Relaxed structures from a DFT study of Pd on Mg's site in Mg3CdTe4 (P-43m)

They can include metastable forms and reference structures, such as a clean host or a free molecule. Learned potentials proposed many of the starting structures, and made any amorphous part.

A periodic cell (Cd6Mg17PdTe24), relaxed in r2SCAN+rVV10:
48
Lattice="6.4584 -6.4584 6.4584 6.4584 -6.4584 -6.4584 6.4584 12.9167 0" pbc="T T T"
Cd 6.47 -6.382 -6.278
Te 8.083 1.689 -4.821
Te 11.289 4.758 -4.819
Te 8.119 -4.87 -4.508
Mg 9.805 0.122 -3.312
Mg 9.575 6.333 -3.309
Mg 9.841 -6.597 -3.193
Pd 6.456 -3.232 -3.215
Mg 13.022 3.241 -3.236
Te 8.129 -1.599 -1.937
Te 11.25 8.054 -1.933
Te 14.576 -1.618 -1.672
Te 8.197 -8.144 -1.564
Te 11.371 -4.913 -1.591
Te 4.731 1.684 -1.555
Te 11.346 1.687 -1.634
Te 8.038 4.762 -1.634
Te 11.308 -11.245 -1.533
Cd 6.426 -6.407 -0.186
Mg 3.285 -3.218 -0.182
Mg 9.635 -3.241 -0.184
Cd 6.508 -0.055 -0.181
Mg 16.147 -3.238 -0.045
Cd 12.892 -0.04 -0.017
Mg 9.693 3.225 0.008
Cd 6.493 6.485 -0.014
Mg 9.741 -9.694 0.194
Cd 12.899 -6.555 0.186
Mg 3.175 3.224 0.201
Te 8.03 -4.775 1.518
Te 4.898 -1.691 1.518
Te 11.197 -1.681 1.561
Te 8.106 1.548 1.58
Te 11.28 4.909 1.571
Te 8.182 8.135 1.559
Te 14.47 1.615 1.659
Te 4.909 4.836 1.659
Te 11.247 -8.06 1.958
Mg 6.462 -3.234 3.242
Mg 12.817 -3.245 3.222
Mg 6.512 3.161 3.227
Mg 12.865 3.293 3.22
Mg 9.727 6.524 3.243
Mg 9.542 -6.318 3.28
Mg 9.654 -0.073 3.251
Te 11.27 1.609 4.789
Te 8.071 -1.683 4.929
Te 14.464 4.906 4.865

A periodic cell (Cd6Mg17PdTe24, atomic moments summing to 1.4 μB), relaxed in r2SCAN+rVV10:
48
Lattice="6.4584 -6.4584 6.4584 6.4584 -6.4584 -6.4584 6.4584 12.9167 0" pbc="T T T"
Cd 6.467 -6.377 -6.358
Te 8.097 1.615 -4.805
Te 11.28 4.84 -4.8
Te 8.184 -4.818 -4.719
Pd 6.46 -3.249 -3.392
Mg 9.766 -6.501 -3.197
Mg 9.684 -0.055 -3.248
Mg 12.918 3.219 -3.232
Mg 9.693 6.512 -3.244
Te 8.043 -1.792 -1.759
Te 4.867 -4.674 -1.743
Te 8.115 4.843 -1.654
Te 11.279 -11.259 -1.59
Te 8.09 -8.09 -1.634
Te 11.352 -4.882 -1.59
Te 14.57 -1.649 -1.641
Te 4.835 1.625 -1.632
Te 11.267 1.605 -1.65
Cd 6.437 -6.38 -0.096
Cd 6.49 -0.089 -0.096
Mg 9.694 -3.277 -0.038
Mg 3.222 -3.184 -0.03
Mg 16.15 -3.234 0.02
Cd 12.907 -0.024 -0.013
Mg 3.273 3.219 0.033
Mg 9.69 3.225 -0.011
Mg 16.113 3.236 0.039
Cd 6.48 6.471 -0.013
Cd 12.912 -6.556 0.103
Te 8.066 -4.811 1.614
Te 4.858 -1.65 1.615
Te 11.256 -1.656 1.616
Te 8.098 1.576 1.581
Te 14.495 1.642 1.642
Te 4.883 4.813 1.642
Te 11.279 4.88 1.578
Te 8.119 8.108 1.619
Te 11.205 -8.11 1.759
Mg 6.461 -3.232 3.248
Mg 12.917 -3.225 3.223
Mg 9.675 -0.021 3.237
Mg 6.497 3.175 3.226
Mg 12.877 3.277 3.224
Mg 9.705 6.476 3.239
Mg 9.615 -6.417 3.267
Te 11.272 1.637 4.819
Te 8.103 -1.663 4.864
Te 14.485 4.873 4.864

A periodic cell (Cd6Mg17PdTe24, charge +2), relaxed in r2SCAN+rVV10:
48
Lattice="6.4584 -6.4584 6.4584 6.4584 -6.4584 -6.4584 6.4584 12.9167 0" pbc="T T T"
Cd 12.829 6.524 -6.328
Te 8.08 1.636 -4.769
Te 11.268 4.808 -4.769
Te 8.196 -4.856 -4.594
Pd 6.444 -3.243 -3.515
Mg 9.734 -0.039 -3.328
Mg 9.621 6.488 -3.325
Mg 12.931 3.168 -3.241
Mg 9.845 -6.613 -3.137
Te 4.915 -4.607 -1.859
Te 7.979 -1.864 -1.868
Te 14.566 -1.655 -1.656
Te 11.253 1.581 -1.66
Te 8.104 4.861 -1.666
Te 11.265 -11.248 -1.565
Te 11.373 -4.944 -1.568
Te 4.805 1.652 -1.615
Te 14.557 4.789 -1.623
Cd 6.462 -6.405 -0.127
Mg 9.704 -3.334 -0.063
Mg 3.19 -3.137 -0.062
Cd 6.449 -0.075 -0.126
Mg 16.134 -3.24 0.004
Cd 12.897 -0.046 -0.032
Mg 9.676 3.223 -0.047
Cd 6.463 6.484 -0.032
Cd 12.982 -6.552 0.137
Mg 16.085 3.188 0.073
Mg 3.275 3.256 0.071
Te 8.111 1.528 1.536
Te 11.246 4.92 1.529
Te 8.025 -4.794 1.576
Te 4.876 -1.68 1.574
Te 11.212 -1.669 1.57
Te 8.14 8.112 1.574
Te 14.432 1.658 1.65
Te 4.924 4.783 1.654
Te 11.155 -8.078 1.882
Mg 12.877 -3.183 3.219
Mg 9.671 -0.045 3.238
Mg 6.529 3.121 3.227
Mg 12.815 3.316 3.217
Mg 9.683 6.487 3.234
Mg 9.511 -6.316 3.336
Mg 6.447 -3.24 3.263
Te 11.25 1.636 4.806
Te 8.088 -1.688 4.893
Te 14.433 4.918 4.882

A periodic cell (Cd6Mg17PdTe24, charge +2, atomic moments summing to 1.3 μB), relaxed in r2SCAN+rVV10:
48
Lattice="6.4584 -6.4584 6.4584 6.4584 -6.4584 -6.4584 6.4584 12.9167 0" pbc="T T T"
Te 8.087 1.666 -4.792
Te 11.288 4.783 -4.791
Te 8.026 -4.807 -4.616
Mg 9.795 0.063 -3.33
Mg 9.587 6.392 -3.328
Mg 9.775 -6.558 -3.166
Pd 6.458 -3.229 -3.201
Mg 12.976 3.197 -3.236
Te 4.863 -4.797 -1.823
Te 8.053 -1.658 -1.827
Te 14.58 -1.632 -1.651
Te 11.286 -11.244 -1.596
Te 8.148 -8.138 -1.591
Te 11.345 -4.901 -1.611
Te 11.31 1.631 -1.64
Te 4.773 1.676 -1.586
Te 8.075 4.813 -1.644
Cd 6.487 -6.474 -0.057
Mg 9.698 -3.29 -0.076
Mg 3.221 -3.174 -0.074
Cd 6.439 0.011 -0.054
Mg 16.149 -3.237 -0.02
Cd 12.921 -0.03 -0.022
Mg 9.692 3.224 -0.032
Cd 6.469 6.475 -0.022
Cd 13.008 -6.484 0.059
Cd 19.283 0.009 0.055
Mg 16.162 3.176 0.103
Mg 3.219 3.275 0.106
Te 8.07 -4.81 1.572
Te 4.851 -1.655 1.571
Te 11.234 -1.66 1.564
Te 8.136 1.562 1.581
Te 11.249 4.892 1.575
Te 8.146 8.11 1.57
Te 14.476 1.655 1.661
Te 4.906 4.798 1.663
Te 11.342 -8.115 1.847
Mg 6.461 -3.23 3.229
Mg 12.86 -3.205 3.222
Mg 9.7 -0.048 3.236
Mg 6.538 3.163 3.231
Mg 12.84 3.287 3.226
Mg 9.686 6.5 3.233
Mg 9.603 -6.365 3.303
Te 8.029 -8.028 4.847
Te 11.268 1.622 4.812
Te 8.095 -1.678 4.863

A periodic cell (Cd6Mg17PdTe24, charge +4), relaxed in r2SCAN+rVV10:
48
Lattice="6.4584 -6.4584 6.4584 6.4584 -6.4584 -6.4584 6.4584 12.9167 0" pbc="T T T"
Te 11.358 -1.696 -4.768
Te 7.946 -4.699 -4.672
Te 8.065 1.638 -4.744
Te 11.301 4.82 -4.739
Mg 9.806 0.045 -3.319
Mg 9.569 6.421 -3.308
Mg 9.733 -6.488 -3.16
Pd 6.451 -3.222 -3.156
Mg 12.973 3.184 -3.224
Te 4.895 -4.744 -1.76
Te 8.029 -1.718 -1.77
Te 11.273 -11.249 -1.632
Te 8.124 -8.104 -1.617
Te 11.34 -4.887 -1.601
Te 14.583 -1.648 -1.6
Te 4.793 1.646 -1.601
Te 11.31 1.618 -1.632
Te 8.069 4.831 -1.631
Mg 9.692 3.228 -0.053
Cd 6.524 -6.505 0.015
Cd 13.067 -6.459 0.004
Mg 9.76 -3.31 0.011
Mg 3.168 -3.144 0.01
Cd 6.402 0.032 0.013
Cd 12.946 -0.007 -0.01
Cd 19.221 -0.012 0.007
Mg 16.119 3.15 0.028
Mg 3.255 3.308 0.035
Cd 6.441 6.461 -0.007
Mg 16.143 -3.234 0.058
Te 8.106 -4.835 1.607
Te 4.821 -1.626 1.615
Te 11.261 -1.619 1.596
Te 8.146 1.578 1.573
Te 11.236 4.876 1.576
Te 8.122 8.077 1.591
Te 14.474 1.699 1.69
Te 11.407 -8.207 1.779
Mg 6.465 -3.233 3.212
Mg 12.858 -3.191 3.244
Mg 9.723 0.009 3.24
Mg 9.661 6.455 3.237
Mg 9.65 -6.426 3.306
Mg 6.554 3.152 3.255
Mg 12.819 3.304 3.264
Te 8.111 -1.666 4.823
Te 8.037 -8.028 4.861
Te 11.26 1.646 4.867

A periodic cell (Cd6Mg17PdTe24, charge -2), relaxed in r2SCAN+rVV10:
48
Lattice="6.4584 -6.4584 6.4584 6.4584 -6.4584 -6.4584 6.4584 12.9167 0" pbc="T T T"
Te 11.286 4.837 -4.856
Te 8.019 -4.762 -4.779
Te 11.241 -1.634 -4.837
Mg 9.618 -6.419 -3.308
Pd 6.439 -3.256 -3.236
Mg 12.87 -3.227 -3.235
Mg 9.603 -0.046 -3.187
Mg 12.903 3.253 -3.236
Mg 9.748 6.491 -3.189
Te 4.872 -4.778 -1.695
Te 11.233 -4.808 -1.659
Te 8.016 -1.709 -1.713
Te 8.09 4.808 -1.653
Te 8.125 11.243 -1.662
Te 14.537 -1.644 -1.639
Te 4.813 1.61 -1.636
Te 11.263 1.632 -1.649
Te 14.538 4.83 -1.642
Cd 6.521 -0.071 -0.063
Cd 12.844 6.508 -0.055
Mg 9.729 -9.622 0.012
Cd 12.774 -6.513 0.016
Mg 3.29 -3.288 -0.038
Mg 9.604 -3.184 -0.049
Mg 16.137 -3.239 0.016
Cd 0.124 0.03 0.004
Cd 12.903 0.005 0.004
Mg 3.166 3.154 0.014
Mg 9.679 3.224 0.011
Cd 6.459 6.429 0.012
Te 8.08 -4.835 1.629
Te 14.524 -4.849 1.604
Te 4.818 -1.631 1.627
Te 11.27 -1.644 1.633
Te 8.073 1.643 1.645
Te 14.571 1.618 1.612
Te 8.084 8.086 1.64
Te 11.332 -8.175 1.688
Te 11.284 4.8 1.652
Mg 9.733 -6.508 3.15
Mg 12.9 -3.269 3.224
Mg 6.449 -3.231 3.217
Mg 9.664 -0.011 3.232
Mg 12.944 3.204 3.221
Mg 9.697 6.46 3.237
Te 8.074 -1.628 4.83
Te 11.283 1.622 4.824
Te 11.286 8.079 4.832

A periodic cell (Cd6Mg17PdTe24, charge -1, atomic moments summing to 0.7 μB), relaxed in r2SCAN+rVV10:
48
Lattice="6.4584 -6.4584 6.4584 6.4584 -6.4584 -6.4584 6.4584 12.9167 0" pbc="T T T"
Cd 6.517 -6.414 -6.363
Te 11.294 -1.627 -4.819
Te 11.281 4.79 -4.838
Te 8.091 -4.837 -4.668
Mg 9.736 -6.52 -3.254
Pd 6.447 -3.24 -3.238
Mg 9.705 0.044 -3.243
Mg 12.962 3.242 -3.238
Mg 9.651 6.398 -3.242
Te 8.078 -1.633 -1.808
Te 11.268 8.082 -1.805
Te 14.545 -1.634 -1.66
Te 11.297 -11.28 -1.586
Te 8.143 -8.125 -1.607
Te 11.294 -4.866 -1.621
Te 4.759 1.651 -1.608
Te 11.303 1.666 -1.638
Te 8.049 4.776 -1.643
Mg 3.278 -3.263 -0.112
Mg 9.612 -3.21 -0.118
Cd 6.494 -0.056 -0.126
Cd 12.863 6.5 -0.134
Mg 16.137 -3.238 -0.023
Cd 12.891 -0.016 -0.007
Mg 9.676 3.223 0.013
Cd 6.465 6.456 -0.005
Mg 9.736 -9.673 0.102
Cd 12.842 -6.53 0.102
Mg 3.165 3.194 0.099
Te 8.042 -4.805 1.563
Te 14.533 -4.807 1.62
Te 4.856 -1.671 1.564
Te 11.223 -1.657 1.595
Te 8.073 1.595 1.611
Te 14.521 1.607 1.638
Te 11.281 4.854 1.607
Te 8.126 8.103 1.598
Te 11.265 -8.101 1.802
Mg 9.618 -6.411 3.211
Mg 12.85 -3.256 3.213
Mg 6.449 -3.238 3.225
Mg 9.647 -0.038 3.236
Mg 6.447 3.192 3.225
Mg 12.904 3.247 3.215
Mg 9.705 6.482 3.237
Te 11.271 1.615 4.798
Te 14.517 4.842 4.829
Te 8.062 -1.657 4.871

A periodic cell (Cd6Mg17PdTe24, charge +1, atomic moments summing to 0.7 μB), relaxed in r2SCAN+rVV10:
48
Lattice="6.4584 -6.4584 6.4584 6.4584 -6.4584 -6.4584 6.4584 12.9167 0" pbc="T T T"
Cd 6.425 -6.41 -6.309
Te 8.093 1.666 -4.782
Te 11.285 4.783 -4.777
Te 8.195 -4.908 -4.576
Pd 6.459 -3.234 -3.534
Mg 9.738 0.011 -3.294
Mg 9.641 6.442 -3.291
Mg 12.973 3.189 -3.229
Mg 9.856 -6.623 -3.134
Te 4.92 -4.701 -1.894
Te 7.998 -1.762 -1.899
Te 14.58 -1.635 -1.655
Te 11.374 -4.912 -1.58
Te 11.288 1.617 -1.642
Te 4.781 1.684 -1.577
Te 8.088 4.832 -1.647
Te 14.603 4.769 -1.581
Te 11.297 -11.249 -1.54
Cd 6.456 -6.408 -0.138
Mg 9.664 -3.281 -0.118
Mg 3.256 -3.182 -0.117
Cd 6.471 -0.061 -0.136
Mg 16.149 -3.234 -0.006
Cd 12.905 -0.039 -0.017
Mg 9.688 3.226 -0.019
Cd 6.483 6.49 -0.014
Mg 16.149 3.201 0.138
Mg 3.238 3.254 0.139
Cd 12.954 -6.526 0.153
Te 8.033 -4.778 1.56
Te 4.889 -1.685 1.562
Te 11.207 -1.67 1.567
Te 8.11 1.541 1.558
Te 11.27 4.912 1.555
Te 8.172 8.124 1.573
Te 14.466 1.633 1.666
Te 4.917 4.82 1.671
Te 11.181 -8.016 1.897
Mg 12.862 -3.197 3.224
Mg 9.668 -0.051 3.246
Mg 6.531 3.152 3.227
Mg 12.845 3.297 3.219
Mg 9.715 6.504 3.246
Mg 9.52 -6.294 3.335
Mg 6.46 -3.233 3.265
Te 11.263 1.626 4.806
Te 8.086 -1.677 4.916
Te 14.461 4.899 4.872

A periodic cell (Cd6Mg17PdTe24, charge +1, atomic moments summing to 2 μB), relaxed in r2SCAN+rVV10:
48
Lattice="6.4584 -6.4584 6.4584 6.4584 -6.4584 -6.4584 6.4584 12.9167 0" pbc="T T T"
Te 8.01 -4.768 -4.756
Te 11.316 -1.645 -4.815
Te 8.082 1.642 -4.806
Te 11.296 4.813 -4.804
Mg 9.693 -0.014 -3.273
Mg 9.687 6.47 -3.271
Mg 9.677 -6.463 -3.192
Pd 6.455 -3.229 -3.222
Mg 12.936 3.194 -3.233
Te 4.906 -4.769 -1.689
Te 8.016 -1.698 -1.693
Te 8.111 4.845 -1.652
Te 11.298 -4.853 -1.623
Te 14.569 -1.648 -1.639
Te 11.276 1.602 -1.65
Te 4.807 1.655 -1.611
Te 14.57 4.795 -1.617
Cd 6.494 -6.477 -0.002
Cd 12.971 -6.463 0
Mg 9.686 -3.276 -0.009
Mg 3.234 -3.188 -0.012
Mg 16.151 -3.235 0.008
Cd 6.428 0.003 -0.001
Cd 12.923 -0.018 -0.017
Cd 19.326 -0.002 0.002
Mg 9.691 3.223 -0.033
Mg 16.155 3.181 0.026
Mg 3.222 3.271 0.027
Cd 6.467 6.464 -0.018
Te 8.105 -4.848 1.639
Te 4.811 -1.619 1.641
Te 11.262 -1.645 1.601
Te 8.113 1.607 1.599
Te 14.521 1.643 1.645
Te 11.265 4.842 1.6
Te 8.122 8.094 1.599
Te 11.362 -8.15 1.696
Mg 6.461 -3.231 3.224
Mg 12.901 -3.204 3.23
Mg 9.703 -0.006 3.219
Mg 6.492 3.198 3.226
Mg 12.885 3.254 3.227
Mg 9.681 6.459 3.221
Mg 9.702 -6.459 3.266
Te 8.077 -8.069 4.833
Te 4.824 -4.821 4.817
Te 8.101 -1.641 4.814
Te 11.277 1.635 4.822

A periodic cell (Cd6Mg17PdTe24, charge +3, atomic moments summing to 0.7 μB), relaxed in r2SCAN+rVV10:
48
Lattice="6.4584 -6.4584 6.4584 6.4584 -6.4584 -6.4584 6.4584 12.9167 0" pbc="T T T"
Te 8.079 1.64 -4.777
Te 11.282 4.813 -4.774
Te 8.096 -4.766 -4.635
Pd 6.451 -3.232 -3.314
Mg 9.779 0.007 -3.347
Mg 9.591 6.452 -3.341
Mg 9.802 -6.563 -3.154
Mg 12.937 3.175 -3.242
Te 4.877 -4.669 -1.819
Te 8.036 -1.794 -1.829
Te 11.272 1.598 -1.652
Te 8.098 4.846 -1.659
Te 11.267 -11.246 -1.589
Te 11.361 -4.923 -1.59
Te 14.572 -1.648 -1.647
Te 4.816 1.64 -1.623
Te 14.556 4.809 -1.635
Cd 6.48 -6.443 -0.075
Cd 6.446 -0.033 -0.073
Mg 9.741 -3.332 -0.024
Mg 16.14 -3.235 0.003
Mg 3.167 -3.135 -0.027
Cd 12.909 -0.039 -0.034
Mg 9.683 3.225 -0.049
Mg 16.079 3.172 0.04
Mg 3.292 3.281 0.037
Cd 6.465 6.483 -0.041
Cd 13.021 -6.521 0.078
Cd 19.267 0.041 0.077
Te 11.237 4.914 1.541
Te 8.055 -4.814 1.579
Te 4.858 -1.655 1.577
Te 11.235 -1.653 1.583
Te 8.13 1.545 1.551
Te 8.126 8.102 1.58
Te 14.438 1.672 1.654
Te 4.928 4.78 1.655
Te 11.264 -8.151 1.83
Mg 6.449 -3.24 3.239
Mg 12.883 -3.188 3.22
Mg 9.689 -0.034 3.239
Mg 6.541 3.133 3.229
Mg 12.811 3.315 3.222
Mg 9.673 6.485 3.233
Mg 9.567 -6.361 3.318
Te 11.256 1.638 4.816
Te 8.095 -1.69 4.862
Te 14.457 4.905 4.865

A periodic cell (Cd6Mg17PdTe24, charge +2), relaxed in r2SCAN+rVV10:
48
Lattice="6.4584 -6.4584 6.4584 6.4584 -6.4584 -6.4584 6.4584 12.9167 0" pbc="T T T"
Te 11.291 -1.607 -4.754
Te 8.058 1.746 -4.777
Te 11.366 4.69 -4.778
Te 7.984 -4.98 -4.588
Pd 6.496 -3.238 -3.328
Mg 9.692 0.098 -3.284
Mg 9.735 6.344 -3.289
Mg 13.06 3.116 -3.208
Mg 9.761 -6.647 -3.127
Te 5.141 -4.893 -1.804
Te 7.832 -1.579 -1.792
Te 11.257 -4.837 -1.66
Te 1.71 -1.642 -1.662
Te 11.374 -11.303 -1.563
Te 14.597 -1.626 -1.647
Te 11.318 1.611 -1.615
Te 8.118 4.828 -1.613
Te 4.722 1.809 -1.497
Te 14.71 4.638 -1.506
Mg 3.38 -3.248 -0.139
Mg 9.599 -3.224 -0.131
Cd 6.627 -6.603 0.033
Cd 12.989 -6.326 -0.001
Mg 16.172 -3.244 -0.027
Cd 12.965 -0.023 0.009
Cd 6.352 0.127 0.036
Mg 9.721 3.222 0
Cd 6.476 6.458 0.017
Cd 6.431 12.753 -0.009
Mg 9.891 -9.78 0.215
Mg 3.085 3.312 0.214
Te 11.202 -1.641 1.538
Te 8.235 8.087 1.535
Te 8.11 -4.795 1.597
Te 4.863 -1.68 1.598
Te 8.126 1.611 1.627
Te 11.311 4.837 1.628
Te 14.599 1.593 1.697
Te 11.437 -7.961 1.895
Mg 9.694 -0.038 3.245
Mg 6.5 3.223 3.236
Mg 12.93 3.214 3.234
Mg 9.74 6.486 3.245
Mg 9.665 -6.281 3.346
Mg 6.488 -3.236 3.252
Mg 12.83 -3.134 3.256
Te 11.301 1.603 4.816
Te 8.06 -1.626 4.894

A periodic cell (Cd6Mg17PdTe24, atomic moments summing to 1.4 μB), relaxed in r2SCAN+rVV10:
48
Lattice="6.4584 -6.4584 6.4584 6.4584 -6.4584 -6.4584 6.4584 12.9167 0" pbc="T T T"
Cd 6.493 -6.437 -6.364
Te 11.319 -1.616 -4.793
Te 8.085 1.661 -4.794
Te 11.303 4.804 -4.792
Te 8.174 -4.875 -4.691
Pd 6.462 -3.228 -3.457
Mg 9.769 -6.542 -3.171
Mg 9.655 -0.022 -3.234
Mg 12.949 3.194 -3.22
Mg 9.738 6.492 -3.232
Te 4.946 -4.694 -1.76
Te 7.975 -1.745 -1.768
Te 11.306 -11.274 -1.559
Te 11.312 -4.846 -1.595
Te 1.611 -1.605 -1.607
Te 14.573 -1.638 -1.64
Te 11.271 1.608 -1.636
Te 4.815 1.694 -1.596
Te 14.576 4.783 -1.598
Te 8.126 4.856 -1.636
Cd 6.473 -6.404 -0.076
Mg 3.283 -3.201 -0.053
Mg 9.64 -3.234 -0.058
Cd 6.462 -0.032 -0.073
Mg 16.156 -3.229 0.013
Cd 12.915 -0.021 0
Mg 9.697 3.233 0.004
Cd 6.485 6.476 0.01
Mg 9.708 -9.689 0.091
Cd 12.889 -6.482 0.105
Mg 3.218 3.242 0.09
Te 8.06 -4.785 1.625
Te 4.872 -1.653 1.624
Te 11.23 -1.638 1.611
Te 8.093 1.599 1.603
Te 11.299 4.873 1.596
Te 8.159 8.111 1.612
Te 14.53 1.619 1.659
Te 11.209 -8.034 1.78
Mg 12.901 -3.18 3.235
Mg 6.479 3.198 3.235
Mg 12.906 3.262 3.223
Mg 9.618 -6.356 3.293
Mg 6.463 -3.22 3.279
Mg 9.668 -0.01 3.257
Mg 9.726 6.481 3.252
Te 11.287 1.638 4.826
Te 8.081 -1.628 4.899

A periodic cell (Cd6Mg17PdTe24, atomic moments summing to 1.4 μB), relaxed in r2SCAN+rVV10:
48
Lattice="6.4584 -6.4584 6.4584 6.4584 -6.4584 -6.4584 6.4584 12.9167 0" pbc="T T T"
Cd 12.924 6.437 -6.435
Te 11.248 -1.625 -4.831
Te 11.296 4.775 -4.829
Te 7.95 -4.781 -4.691
Mg 9.614 -0.006 -3.266
Mg 9.621 -6.494 -3.229
Pd 6.257 -3.247 -3.249
Mg 12.939 3.174 -3.241
Mg 9.707 6.414 -3.232
Te 7.929 -1.7 -1.786
Te 11.228 -4.806 -1.706
Te 14.539 -1.652 -1.664
Te 11.26 1.592 -1.66
Te 8.07 4.799 -1.654
Te 4.939 -4.938 -1.643
Te 1.657 -1.639 -1.636
Te 4.739 1.688 -1.588
Te 14.588 4.727 -1.605
Cd 12.905 -6.373 -0.076
Mg 3.295 -3.279 -0.073
Mg 9.579 -3.244 -0.096
Cd 6.403 -0.023 -0.064
Mg 16.14 -3.235 -0.022
Cd 12.918 -0.014 -0.01
Mg 9.669 3.195 -0.026
Cd 12.946 6.339 0.037
Cd 6.445 6.44 -0.014
Mg 9.776 -9.706 0.072
Mg 3.107 3.251 0.076
Te 11.37 -7.999 1.635
Te 8.069 -4.836 1.618
Te 14.512 -4.78 1.621
Te 11.216 -1.662 1.555
Te 4.787 -1.638 1.611
Te 8.065 1.587 1.589
Te 14.568 1.61 1.645
Te 11.254 4.765 1.65
Te 8.122 8.071 1.582
Mg 9.693 -6.431 3.226
Mg 6.432 -3.232 3.212
Mg 12.838 -3.219 3.217
Mg 9.676 -0.025 3.197
Mg 6.445 3.22 3.179
Mg 12.925 3.207 3.242
Mg 9.687 6.451 3.222
Te 8.059 -1.625 4.807
Te 11.265 1.606 4.807
Te 11.298 8.066 4.832

A periodic cell (Cd6Mg17PdTe24, charge +2), relaxed in r2SCAN+rVV10:
48
Lattice="6.4584 -6.4584 6.4584 6.4584 -6.4584 -6.4584 6.4584 12.9167 0" pbc="T T T"
Cd 6.374 -6.292 -6.278
Te 8.104 1.606 -4.755
Te 11.277 4.857 -4.755
Te 8.191 -4.693 -4.605
Pd 6.454 -3.241 -3.286
Mg 9.811 -0.025 -3.325
Mg 9.571 6.486 -3.318
Mg 12.928 3.218 -3.219
Mg 9.842 -6.509 -3.142
Te 4.766 -4.591 -1.802
Te 8.14 -1.866 -1.824
Te 11.262 -11.219 -1.573
Te 8.094 -8.046 -1.635
Te 14.586 -1.656 -1.632
Te 4.825 1.589 -1.632
Te 11.279 1.605 -1.644
Te 8.101 4.845 -1.65
Te 11.436 -4.955 -1.521
Cd 6.422 -6.35 -0.136
Cd 6.496 -0.119 -0.14
Mg 9.788 -3.362 0.016
Mg 16.151 -3.231 0.038
Mg 3.122 -3.094 0.023
Cd 12.901 -0.049 -0.026
Mg 9.687 3.226 -0.03
Mg 16.029 3.187 0.031
Mg 3.361 3.278 0.027
Cd 6.488 6.499 -0.026
Cd 13.008 -6.627 0.184
Te 8.123 1.519 1.534
Te 11.251 4.936 1.536
Te 8.046 -4.82 1.592
Te 11.25 -1.659 1.623
Te 4.871 -1.638 1.594
Te 8.121 8.117 1.627
Te 14.408 1.678 1.654
Te 4.977 4.779 1.658
Te 11.19 -8.212 1.868
Mg 12.902 -3.219 3.237
Mg 6.565 3.114 3.245
Mg 12.81 3.338 3.24
Mg 9.532 -6.404 3.325
Mg 6.46 -3.228 3.253
Mg 9.685 -0.026 3.256
Mg 9.694 6.487 3.255
Te 11.259 1.65 4.83
Te 8.118 -1.698 4.885
Te 14.394 4.951 4.935

A periodic cell (Cd12Mg35PdTe48, atomic moments summing to 1.4 μB), relaxed in r2SCAN+rVV10:
96
Lattice="6.4584 12.9167 6.4584 6.4584 6.4584 -12.9167 -6.4584 12.9167 -6.4584" pbc="T T T"
Te 1.708 21.015 -17.609
Mg 3.236 12.916 -16.118
Mg -0.002 16.145 -16.133
Mg 3.212 25.784 -16.136
Te 4.846 14.513 -14.498
Te 1.633 17.729 -14.532
Te 4.799 27.444 -14.538
Cd -0.011 19.453 -12.995
Mg 3.209 9.703 -12.878
Cd -0.018 12.924 -12.905
Mg 3.235 16.134 -12.899
Mg 3.221 22.576 -12.938
Cd 6.463 25.834 -12.901
Cd 6.476 6.537 -12.815
Cd 6.446 12.844 -12.816
Te 8.097 14.536 -11.251
Te 1.605 14.572 -11.273
Te 4.83 17.737 -11.27
Te -1.635 17.796 -11.323
Te 1.627 21.01 -11.284
Te 8.112 21.015 -11.253
Te 4.805 24.19 -11.298
Te 8.097 27.465 -11.257
Te 4.758 11.275 -11.169
Pd 6.457 9.687 -9.854
Mg 3.245 6.503 -9.688
Mg -3.245 12.922 -9.662
Mg 6.463 16.146 -9.673
Mg -0.023 16.186 -9.698
Mg 3.223 19.375 -9.69
Mg 9.707 19.387 -9.65
Mg 6.45 22.61 -9.682
Mg 3.218 25.825 -9.694
Mg 3.169 12.957 -9.642
Te 4.898 8.233 -8.205
Te 8.023 11.13 -8.199
Te 1.595 11.294 -8.07
Te -1.639 14.568 -8.086
Te 4.824 14.553 -8.083
Te 1.635 17.743 -8.083
Te 8.097 17.745 -8.079
Te 4.811 21.015 -8.09
Te 1.628 24.199 -8.085
Te 8.079 24.205 -8.076
Te 4.806 27.467 -8.097
Te 11.29 21.037 -8.043
Mg 3.228 3.239 -6.454
Cd -0.003 6.461 -6.455
Mg 3.24 9.711 -6.478
Cd 6.472 12.837 -6.541
Cd 6.448 19.378 -6.456
Mg -3.24 9.696 -6.434
Cd -0.02 12.93 -6.427
Mg -3.217 16.144 -6.414
Mg 3.234 16.149 -6.445
Mg 9.689 16.15 -6.442
Cd 0.012 19.389 -6.443
Mg 3.221 22.607 -6.447
Te 8.082 14.505 -4.868
Te 1.662 8.086 -4.835
Te -1.61 11.247 -4.795
Te 4.834 11.281 -4.829
Te 1.645 14.548 -4.81
Te -1.603 17.741 -4.808
Te 4.824 17.747 -4.81
Te 11.284 17.752 -4.802
Te 1.634 21.026 -4.791
Te 8.063 21.016 -4.812
Te 4.804 24.208 -4.81
Mg 0.004 3.235 -3.204
Mg 3.228 6.451 -3.208
Mg 0.02 9.649 -3.196
Mg 6.457 9.686 -3.226
Mg -3.169 12.869 -3.168
Mg 3.244 12.909 -3.223
Mg 0.02 16.14 -3.212
Mg 6.475 16.132 -3.248
Mg 3.229 19.376 -3.214
Mg -0.005 22.615 -3.185
Mg 6.434 22.613 -3.217
Te 1.636 4.813 -1.59
Te 4.826 8.094 -1.624
Te 1.654 11.269 -1.62
Te -1.592 14.536 -1.608
Te 4.834 14.557 -1.632
Te 1.643 17.739 -1.616
Te 8.105 17.757 -1.645
Te 4.807 21.019 -1.618
Te 1.614 24.234 -1.578
Mg 3.236 9.675 0.029
Cd 0.032 12.904 0.03
Cd 6.46 12.92 0.014
Mg 3.242 16.145 0.015
Te 8.094 14.563 1.648
Te 4.828 11.287 1.658
Te 4.831 17.744 1.653
